First-principles data

double perovskite Sr2CuTeO6 by r2SCAN+U+rVV10 => bipolar splitting energy 0.00 eV
antipovite (Cu5O2(PO4)2) by r2SCAN+U+rVV10 => bipolar splitting energy 0.00 eV